DFT results

BaCaN in R3m by r²SCAN+rVV10 → volume-normalized absorption cross section of a small nanosphere in water (400–700 nm) 9.4 μm²/μm³, volume-normalized absorption cross section of a small nanosphere in water (700–1350 nm) 10 μm²/μm³
NiRhP in #189 by DFT-r2SCAN → volume-normalized absorption cross section of a small nanosphere in water (400–700 nm) 14 μm²/μm³, volume-normalized absorption cross section of a small nanosphere in water (700–1350 nm) 3.9 μm²/μm³
Y2ScCu4Si4 in Immm by DFT-r2SCAN → volume-normalized absorption cross section of a small nanosphere in water (400–700 nm) 13 μm²/μm³, volume-normalized absorption cross section of a small nanosphere in water (700–1350 nm) 4.8 μm²/μm³
MnSe2 in #64 by r²SCAN+rVV10 → volume-normalized absorption cross section of a small nanosphere in water (400–700 nm) 16 μm²/μm³, volume-normalized absorption cross section of a small nanosphere in water (700–1350 nm) 5.4 μm²/μm³
LaZn4Ga2 in #65 by DFT-r2SCAN → volume-normalized absorption cross section of a small nanosphere in water (400–700 nm) 10 μm²/μm³, volume-normalized absorption cross section of a small nanosphere in water (700–1350 nm) 4.5 μm²/μm³
YIrH5 in Immm by DFT-r2SCAN → volume-normalized absorption cross section of a small nanosphere in water (400–700 nm) 17 μm²/μm³, volume-normalized absorption cross section of a small nanosphere in water (700–1350 nm) 2.0 μm²/μm³
Mg8RhSn2 in #71 by DFT-r2SCAN → volume-normalized absorption cross section of a small nanosphere in water (400–700 nm) 9.8 μm²/μm³, volume-normalized absorption cross section of a small nanosphere in water (700–1350 nm) 3.9 μm²/μm³
HfAlSi in Cmcm by DFT-r2SCAN → volume-normalized absorption cross section of a small nanosphere in water (400–700 nm) 11 μm²/μm³, volume-normalized absorption cross section of a small nanosphere in water (700–1350 nm) 5.8 μm²/μm³
TbCoGa5 in #123 by DFT-r2SCAN → volume-normalized absorption cross section of a small nanosphere in water (400–700 nm) 9.3 μm²/μm³, volume-normalized absorption cross section of a small nanosphere in water (700–1350 nm) 5.2 μm²/μm³
Ni3Pt in #12 by DFT-r2SCAN → volume-normalized absorption cross section of a small nanosphere in water (400–700 nm) 14 μm²/μm³, volume-normalized absorption cross section of a small nanosphere in water (700–1350 nm) 3.3 μm²/μm³
NbVGaC in #186 by DFT-r2SCAN → volume-normalized absorption cross section of a small nanosphere in water (400–700 nm) 10 μm²/μm³, volume-normalized absorption cross section of a small nanosphere in water (700–1350 nm) 5.8 μm²/μm³
La3YIn12 in #123 by DFT-r2SCAN → volume-normalized absorption cross section of a small nanosphere in water (400–700 nm) 16 μm²/μm³, volume-normalized absorption cross section of a small nanosphere in water (700–1350 nm) 3.4 μm²/μm³
Sc3AuN in C2/c by DFT-r2SCAN → volume-normalized absorption cross section of a small nanosphere in water (400–700 nm) 16 μm²/μm³, volume-normalized absorption cross section of a small nanosphere in water (700–1350 nm) 7.6 μm²/μm³
BaLaGa4 in #71 by DFT-r2SCAN → volume-normalized absorption cross section of a small nanosphere in water (400–700 nm) 15 μm²/μm³, volume-normalized absorption cross section of a small nanosphere in water (700–1350 nm) 7.1 μm²/μm³
Ba2MgAu3In4 in #115 by DFT-r2SCAN → volume-normalized absorption cross section of a small nanosphere in water (400–700 nm) 24 μm²/μm³, volume-normalized absorption cross section of a small nanosphere in water (700–1350 nm) 6.5 μm²/μm³
CaAu2AlSi in #119 by DFT-r2SCAN → volume-normalized absorption cross section of a small nanosphere in water (400–700 nm) 21 μm²/μm³, volume-normalized absorption cross section of a small nanosphere in water (700–1350 nm) 5.7 μm²/μm³